Simulation summary

When Rh at the Pd position in delafossite CoPdO2 (substituted fraction x = 1/7) is calculated with LDA, the substitution energy E_sub is 0.20 eV. We ran SevenNet-l3i5 (machine-learned potential) on Mn substituting for Si in FeSi-type RuSi [P213] (1 in 16) and found that its substitution energy E_sub is 0.88 eV. We ran r2SCAN on Pb substituting for Co in C15 NbCo2 [Fd-3m] (1 in 16) and found that its substitution energy E_sub is 1.90 eV. When P substituting for S (site 3 of 7) in TaMo3S7Se [P3m1] (1 in 28) is calculated with rVV10, the substitution energy E_sub is 2.13 eV. We ran SG4 on Ca at the Mg position in tetragonal NiMgP [P4/nmm, No. 129] (substituted fraction x = 1/16) and found that its substitution energy E_sub is -0.43 eV. We ran r2SCAN on Ga at the Sn position in tetragonal ordered MgSn0.5Si0.5P2 [I-4, No. 82] (substituted fraction x = 1/8) and found that its substitution energy E_sub is 0.50 eV. We ran r2SCAN+rVV10 on Sr at the Ca position in orthorhombic calcium titanate (substituted fraction x = 1/8) (remark: doubtful: it includes the strain energy of another functional's geometry) and found that its substitution energy E_sub is 0.20 eV. We ran SevenNet-0 (machine-learned potential) on N at the O position in rhombohedral BaB2GeO6 [R-3, No. 148] (substituted fraction x = 1/24) and found that its substitution energy E_sub is 4.58 eV. We ran r2SCAN-L on Ir at the Hf position in hexagonal dihafnium sulfide [P63/mmc, No. 194] (substituted fraction x = 1/16) (remark: doubtful: it includes the strain energy of another functional's geometry) and found that its substitution energy E_sub is 0.50 eV. When Br at the F position (site 1 of 4) in monoclinic Au2MgF8 [P21/c, No. 14] (substituted fraction x = 1/32) is calculated with r2SCAN, the substitution energy E_sub is 2.15 eV. We ran PET-OMat-S (machine-learned potential) on Al at the Ge position (site 3 of 3) in monoclinic ordered Sn0.25Ge0.75Se0.25Te0.75 [Cm, No. 8] (substituted fraction x = 1/18) and found that its substitution energy E_sub is -0.21 eV. When Zr at the La position in cubic OsLaRb2O6 [Fm-3m, No. 225] (substituted fraction x = 1/4) is calculated with SevenNet-l3i5 (machine-learned potential), the substitution energy E_sub is 0.40 eV. We ran HSE06+D3(BJ) on Al at the Sn position (next to 5 Se and 1 Te) in monoclinic ordered SnSe1.5Te0.5 [Pm, No. 6] (substituted fraction x = 1/8) (remark: doubtful: it includes the strain energy of another functional's geometry) and found that its substitution energy E_sub is -0.58 eV. We ran r2SCAN on Ge at the N position (site 2 of 2) in orthorhombic calcium silicon nitride [Pna21, No. 33] (substituted fraction x = 1/16) and found that its substitution energy E_sub is 5.59 eV. We ran r2SCAN+D3(BJ)-ATM on Se at the O position (site 3 of 6) in triclinic VIn2ZnO6 [P1, No. 1] (substituted fraction x = 1/18) (remark: doubtful: it includes the strain energy of another functional's geometry) and found that its substitution energy E_sub is 3.54 eV. We ran HSE06 on vanadium at the Cr position (site 1 of 2) in tetragonal Cr2BiAgO8 [I-4, No. 82] (substituted fraction x = 1/8) (remark: doubtful: it includes the strain energy of another functional's geometry) and found that its substitution energy E_sub is -1.49 eV.